First-principles data

SiO2: α-quartz with 1 N and 1 O added, in charge state −2, structure 6cf45c was studied in r2SCAN, where its E_rel (start = 0) equals -0.77 eV.

structure 58469d of the −1 charged defect formed in In2O3 by addition of 2 Ga, 1 O and 1 Si and removal of 3 In was studied in PBEsol, where its E_rel (start = 0) equals -0.09 eV.

Within PBEsol, HfO2: monoclinic HfO2 with 1 C, 1 F and 3 H added, and 1 O removed, structure 0db894 is found to have an E_rel (start = 0) of -3.10 eV.

Cu: the Cu(111) surface with 1 Cl, 2 Cu and 1 S added, structure 7a96c7 was studied in PBEsol, where its E_rel (start = 0) equals -0.89 eV.

Si: the Si(001) surface with 3 N and 2 O added, structure 52b744 was studied in PBEsol, where its E_rel (start = 0) equals -5.03 eV.

Within PBEsol, GaN: GaN with 1 Mg and 1 Zn added, and 2 Ga and 1 N removed, structure 0bb1c9 is found to have an E_rel (start = 0) of -0.60 eV.

Within PBEsol, MgO: MgO with 1 C and 2 H added, and 1 Mg removed, in charge state +2, structure 22c558 is found to have an E_rel (start = 0) of -1.12 eV.

ZrO2: monoclinic ZrO2 with 1 C and 2 Si added, and 2 Zr removed, structure d6abef was studied in PBEsol, where its E_rel (start = 0) equals 0.09 eV.